{"compound": "RbInO2", "space_group": "R-3m", "method": "r2SCAN meta-GGA", "E(VB) − E(VB−1) [eV]": 0.00}